the transition state for diffusion of B into the Al/Co-terminated CoAl(110) surface, 1.5 B atoms/nm², between its most stable site up to 2.15 Å deep and that 2.15 to 4.3 Å deep | rev-vdW-DF2 | vibrational frequency of B in the fixed host (lower of two modes across the path): 658 cm⁻¹ | vibrational frequency of B in the fixed host (higher of two modes across the path): 771 cm⁻¹
Co on Ir(111)-supported pseudomorphic bilayer Ru (one adatom) | RPBE (remark: not checked against measurements; the added element's arrangement is assumed) | hopping diffusion barrier in the easiest direction: 0.283 eV
O vacancy near the amorphous Al2O3/amorphous SiO2 interface, z = 5.2 Å into amorphous Al2O3, with z = 0 at interface 1 | HISS (remark: one site in one model; a metastable level in HSE06; a nearby site is lower; a lower state of another sort isn't counted; includes a wider rearrangement of the stack; a lower structure may be missing; the same calculation in HSE06 missed its lab check) | transition level above valence band of amorphous Al2O3 (+2/+1): 5.47 eV
zincite (zinc oxide), silver incorporated on the zinc sublattice next to sodium incorporated on the zinc sublattice (Ag_Zn–Na_Zn), charge 0, spin 1, about Cs symmetry, nucleus: O with 3 Zn at 1.96 to 1.97 Å and 1 Ag at 2.13 Å, 2.13 Å from the atom with the most spin | r2SCAN on HSE06 geometries (remark: in a test radical the isotropic part was over 25% off the all-electron value) | isotropic ¹⁷O hyperfine coupling a: -7.31 MHz | axial ¹⁷O hyperfine coupling b (A∥ = a + 2b): 4.42 MHz
4H-SiC (space group P6₃mc) in which S replaces 6.25% of the Si atoms (3.0×10²¹ cm⁻³), periodic array of neutral dopants, site beside 4 C (quasi-cubic), at the undoped r2SCAN lattice, site symmetry m | DFT-r2SCAN (remark: not checked against measurements) | lattice strain along c if the cell were freed: 0.218 % | lattice strain perpendicular to c if the cell were freed: 0.469 % | linear lattice strain per dopant density: 1.27 Å³ | calculated change in the band gap from the dopants' lattice strain alone: 0.014 eV
diamond cubic silicon (space group Fd-3m), substitutional gold impurity next to a substitutional antimony impurity (Au_Si–Sb_Si), most favourable atomic arrangement for each defect charge | DFT-r2SCAN (remark: the spin is unsure) | relaxation volume (charge +1, Fermi level at the valence band top): 15.1 Å³ | relaxation volume (charge +1, Fermi level at the conduction band bottom): 12.3 Å³ | slope of the formation energy with tensile biaxial strain in the (001) plane (charge +1, Fermi level at the valence band top, minimum over orientations): -134 meV/% | slope of the formation energy with tensile biaxial strain in the (001) plane (charge +1, Fermi level at the valence band top, maximum over orientations): -80 meV/% | slope of the formation energy with tensile strain under uniaxial stress along [110] (charge +1, Fermi level at the valence band top, minimum over orientations): -97 meV/% | slope of the formation energy with tensile strain under uniaxial stress along [110] (charge +1, Fermi level at the valence band top, maximum over orientations): 8 meV/%
GeAsSe (space group Pnna), boron incorporated on the selenium sublattice (B_Se), using elemental reference phases for the atomic chemical potentials | DFT-HSE06 (remark: not checked against measurements) | most stable charge with Fermi level in mid gap: 1 e | formation energy with Fermi level at valence band top (charge +1): 1.91 eV
wurtzite gallium nitride (space group P63mc), osmium incorporated on the gallium sublattice (Os_Ga), most favourable atomic arrangement for each defect charge | DFT-HSE06 (remark: not checked against measurements) | transition level above the valence band top at a hydrostatic volume change of -1.5% (+2/+1): 0.980 eV | transition level above the valence band top at a hydrostatic volume change of +1.5% (+2/+1): 1.027 eV | transition level above the valence band top at -2% biaxial strain in the (001) plane (+2/+1): 0.886 eV | transition level above the valence band top at +2% biaxial strain in the (001) plane (+2/+1): 0.987 eV | transition level above the valence band top at -1% strain under uniaxial stress along [100] in the most favourable orientation (+2/+1): 0.949 eV | transition level above the valence band top at +1% strain under uniaxial stress along [100] in the most favourable orientation (+2/+1): 0.992 eV
hydroxylated monoclinic HfO2(001), with 7.6 bridging OH per nm², then modified (OH replaced by Cl: 1.9 per nm²), recoil ejection of HfCl from the surface, kick along the outward normal to the group HfCl as a whole, which has 5 Hf-O bonds to the surface and whose Hf lies 2.25 Å below the highest atom, 1.06 nm² cell at 0 K | r2SCAN molecular dynamics (remark: not checked against measurements; may be off, as the trajectory didn't conserve energy well; it passes close to another atom; the threshold for a recoil of one of its atoms alone could be quite different) | threshold recoil energy (at which the Hf leaves as HfClO(OH)): 19.9 eV
β-gallium(III) oxide, magnesium incorporated on the gallium sublattice next to nitrogen incorporated on the oxygen sublattice (Mg_Ga–N_O), charge +3, spin 1/2, on the O site with 3 Ga at a mean 1.91 Å and the Ga site with 6 O at a mean 2.00 Å, about C1 symmetry, nucleus: Ga with 4 O at 1.77 to 1.98 Å, 2.58 Å from the atom with the most spin | r2SCAN on HSE06 geometries | quadrupole coupling eQVzz/h of ⁶⁹Ga: 50.7 MHz | net spin on the atom (in its Voronoi cell): 0.015 electrons
IGZO (space group P2/m), lithium incorporated on the zinc sublattice next to antisite zinc on the gallium sublattice (Li_Zn–Zn_Ga), Ga and Zn ordered in rows, charge +1, spin 3/2, about C1 symmetry, nucleus: O with 1 Ga at 1.93 Å and 2 Zn at 2.06 to 2.08 Å, 5.87 Å from the atom with the most spin | PBEsol on HSE06 geometries | isotropic ¹⁷O hyperfine coupling a: -5.93 MHz | axial ¹⁷O hyperfine coupling b (A∥ = a + 2b): -17.3 MHz | quadrupole coupling eQVzz/h of ¹⁷O: -2.82 MHz | net spin on the atom (in its Voronoi cell): 0.366 electrons
α-quartz SiO2 (space group P3221), Sn on Si's site next to Zr on Si's site, charge +1, spin 1/2, about C1 symmetry, nucleus: O with 1 Si at 1.61 Å and 1 Zr at 1.89 Å, 2.55 Å from the atom with the most spin | DFT-HSE06 | isotropic ¹⁷O hyperfine coupling a: -5.98 MHz | axial ¹⁷O hyperfine coupling b (A∥ = a + 2b): -6.06 MHz | quadrupole coupling eQVzz/h of ¹⁷O: -2.77 MHz | field-gradient asymmetry η: 0.33 | net spin on the atom (in its Voronoi cell): 0.032 electrons | net s spin on the atom (in its PAW sphere): 0.001 electrons
aqueous cleavage of the Si-O bond of SiF-O at a bridgehead of the cage Si(OSiH2O)3SiH (a cluster model of SiO2) by HF with H3O⁺, reactants plus 3 explicit H2O, preformed etchant complex conc. 1 M, associative mechanism | r2SCAN-D4/SMD//B3LYP-D4 (remark: this method missed its lab check; the change with temperature is unreliable) | log10 of the Eyring rate per bond in s⁻¹ (80 °C, 1 mol/L of preassociated etchant): 1.2
AlH(CH3)2I adsorbed on the Al/Cu-terminated (001) surface of η2-CuAl, indexed with b < c < a | rev-vdW-DF2 (remark: this method missed its lab check) | formation energy (against Al(s), CH4(g), HI(g) and H2(g)): -1.64 eV
InN (0001) surface, 2×2, In adatoms, otherwise adsorbate-free, neutral Sb atom on N's site, slab model with a 1.30 nm² lateral cell | r2SCAN+rVV10 (remark: includes a rearrangement of the surface) | Bader charge of the Sb atom (in the fourth atomic layer): -0.82 e
adsorbate-free TiN(100), ordered monolayer of the thiol C6HF5S (R-SH → RS* + ½ H2, R = pentafluorophenyl), molecular coverage 2.8 nm⁻², 1 per periodic cell | optB88-vdW on rev-vdW-DF2 geometries (remark: not checked against measurements; noisy by about 0.05 eV) | work function of the uncoated surface: 3.20 eV